{"formula": "amorphous In₂O₃ (a-In₂O₃)", "case": "In atom (neighbours O at 2.08, 2.09, 2.17, 2.20, 2.25 and 2.42 Å; nearest metal In at 3.07 Å; 2.6 Å from the defect) at interstitial H (charge +1; as a hydroxyl; nearest metals In at 2.5 Å, In at 2.6 Å, In at 2.7 Å, In at 2.8 Å and In at 2.9 Å)", "xc": "LAK ΔSCF on r2SCAN geometries", "remark": "not checked against measurements; a learned potential made the glass; without the cell's charged background, about 0.2 eV higher per unit of positive charge", "ΔBE(In 3d) relative to the In mean in the defect-free film [eV]": 0.28}
{"formula": "a-Ga-Zn-O (cation ratio Ga:Zn = 1:1)", "case": "Zn atom (neighbours O at 1.88, 1.94, 2.03 and 2.12 Å; nearest metal Ga at 2.81 Å; 2.55 Å from the defect) at an O vacancy (charge +2; the missing O was bonded to 1 Ga and 2 Zn; nearest metals Zn at 2.5 Å, Zn at 2.5 Å, Ga at 2.8 Å, Ga at 3.1 Å and Ga at 3.4 Å)", "xc": "HSE06 on r2SCAN geometries", "remark": "such values missed their lab check; a learned potential made the glass; includes a lasting rearrangement of the glass", "⁶⁷Zn quadrupolar coupling constant C_Q [MHz]": 30.5, "asymmetry parameter of the nuclear quadrupole interaction": 0.62}
{"formula": "quartz-type GeO₂", "case": "Mg-for-Ge substitution, spin magnetic moments of 0 and 1 μB in charge states 0 and -1, respectively, metastable in charge state -1", "xc": "HISS + one-dimensional multiphonon theory with HSE06 coupling", "remark": "it has rearranged away from the named sites; one vibration describes it poorly; such values missed their lab check badly, and real capture can be far faster", "σn(T = 300 K) for direct multiphonon capture of an electron at a defect of charge 0 [cm²]": 1.2e-21}
{"formula": "single Pd adatom at a triangular-microfacet step edge (B step) on the (111) face of Pt", "xc": "transition-state theory on RPBE with PBEsol's prefactor", "remark": "the same calculation in r2SCAN+rVV10 missed its lab check on barriers; the program warned about an electronic state", "single-path rate of terrace migration by hopping at 25 °C [s⁻¹]": 2.1e+09, "single-path rate of terrace migration by hopping at 100 °C [s⁻¹]": 8.5e+09, "single-path rate of terrace migration by hopping at 250 °C [s⁻¹]": 4.1e+10, "single-path rate of terrace migration by hopping at 400 °C [s⁻¹]": 9.8e+10}
{"formula": "α-quartz SiO2", "sg": "P3221", "case": "Al on Si's site next to a vacancy of O, net spin 0 μB at charge +1 and 1 μB at charge 0, in a metastable form at charge +1", "xc": "DD-r2SCAN", "remark": "it has rearranged away from the named sites; one charge is never the lowest (negative U); such values missed their lab check", "vertical transition energy for radiative electron capture, initial charge state +1 [eV]": 2.10, "vertical photoionization energy for electron emission from charge state 0 [eV]": 8.42, "Eem for hole capture at q = 0 (vertical, if radiative) [eV]": 2.16, "vertical optical transition energy for hole ionization at q = +1 [eV]": 8.48}
{"formula": "CH3N(CH3)CHC(CH2)O adsorbed on Ni/Si-terminated NiSi(010) (axes b < a < c)", "xc": "rev-vdW-DF2", "net adsorbate charge (Bader partitioning of the electron density) [e]": -1.38, "work function change upon adsorption at one adsorbate per 1.16 nm² [eV]": -1.24, "highest unscaled harmonic adsorbate frequency ω_max [cm^-1]": 3081}
{"formula": "β-Si₃N₄ (0001) surface without adsorbates", "case": "C atom (bonded to 3 H and N; one of 8 alike) of intact adsorbed Zr(NMe2)4, areal coverage of 0.67 per square nanometer", "xc": "PBEsol ΔSCF on r2SCAN+rVV10 geometries", "remark": "not checked against measurements; the surface is metastable, as it has a lower form; partly dissociated, with a bond stretched by over 18%", "C 1s core-level binding-energy shift relative to C bonded to 3 H and N in gaseous Zr(NMe2)4, averaged over 8 such atoms [eV]": 0.41}
{"formula": "amorphous In-Ga oxide (In:Ga = 1:1)", "case": "O atom (bonded to 1 In and 2 Ga; 3.23 Å from the defect) at interstitial H (charge -1; as H on metal; nearest metals In at 1.8 Å, In at 2.1 Å, In at 3.1 Å, Ga at 3.3 Å and Ga at 3.3 Å)", "xc": "r2SCAN", "remark": "not checked against measurements; a learned potential made the glass; usually not the lowest form at this charge; includes a lasting rearrangement of the glass; without the cell's charged background, about 0.2 eV higher per unit of positive charge; with the core hole its sign may differ", "initial-state contribution to the O 1s binding energy shift from the average over O atoms in the defect-free film [eV]": 0.18, "initial-state O 1s core-level binding energy shift relative to the same atom in the defect-free structure [eV]": -0.02}
{"formula": "gaseous SeCl(OSiMe3)", "case": "name: chloro(trimethylsiloxo)selenium", "xc": "r2SCAN-D4//ωB97X-D3(BJ)", "remark": "not checked against measurements", "vertical ionization energy [eV]": 8.37, "adiabatic ionization energy [eV]": 7.96, "EA (vertical) [eV]": 0.25, "electron affinity E(optimized neutral) − E(optimized anion) [eV]": 1.97, "vertical detachment energy of the anion [eV]": 3.26}
{"formula": "MoH2(EtCp)2 adsorbed on Mo(110) precovered with 9.1 O per nm²", "case": "supercell area of 1.75 nm²", "xc": "RPBE//rev-vdW-DF2", "remark": "the same calculation in rev-vdW-DF2 missed its lab check on clean surfaces; an adsorbate's ring lies on the surface, and has nearly left its metal; it may split as it lands", "change in adsorption energy relative to the clean surface (positive = weaker binding) [eV]": 1.62}
{"formula": "gaseous ZnF2", "case": "name: zinc difluoride", "xc": "binary-encounter-Bethe (BEB) theory on G0W0 levels//ωB97X-D3(BJ)", "remark": "not checked against measurements", "total EI cross section (200 eV) [Å²]": 5.14, "total EI cross section (500 eV) [Å²]": 3.67, "total EI cross section (1000 eV) [Å²]": 2.45}
{"formula": "first TS of Si-Ge cleavage (SiGe cluster model Si(OH)₃-GeH₃, etchant HF with H₃O⁺, aqueous)", "case": "3 further explicit waters, etchant at 1 mol/L, its parts already together, associative path; at this point: Si-F forms and 2 H transfers", "xc": "B3LYP-D4/C-PCM", "Si–Ge distance to the leaving group [angstrom]": 2.379, "abs(ν_imag) [cm^-1]": 172, "internuclear distance of the nascent Si–F bond [angstrom]": 2.189, "angle between the incoming and leaving groups at the reaction center [degrees]": 80}
{"formula": "the reaction Rh(cod)(Cp)* + H* → Rh(cod)* + CpH* on Rh(111) precovered with 10.2 H per nm²", "case": "1.57 nm² cell, cod: 1,5-cyclooctadiene", "xc": "RPBE//rev-vdW-DF2", "remark": "a lower path may have been missed; only an estimate, as no saddle converged", "E_act vs. separately adsorbed reactants [eV]": 0.67}
{"formula": "gaseous MoCl2Br", "case": "name: bromodichloromolybdenum", "xc": "binary-encounter-Bethe (BEB) theory on G0W0 levels//ωB97X-D3(BJ)", "remark": "not checked against measurements", "total EI cross section (10 eV) [Å²]": 0.104, "total EI cross section (12 eV) [Å²]": 0.596, "total EI cross section (15 eV) [Å²]": 3.02, "total EI cross section (20 eV) [Å²]": 7.14, "total EI cross section (30 eV) [Å²]": 12.1, "total EI cross section (50 eV) [Å²]": 15.6}
{"formula": "cubic Y2O3", "sg": "Ia-3", "case": "vacancy of Y, on the Y site with 6 O neighbours at a mean 2.28 Å, net spin 1 μB at charge 0 and 0 μB at charge -1", "xc": "r2SCAN", "remark": "one charge is never the lowest (negative U)", "generalized coordinate change ΔQ, charge states 0/-1 [amu^½ Å]": 2.84, "ΔR_max between charge states 0 and -1 [angstrom]": 0.12}
{"formula": "ZrC", "sg": "Fm3̄m", "case": "migration of the Fe interstitial", "xc": "RPBE on r2SCAN geometries", "Fe magnetic moment at the saddle point [μ_B]": 1.02}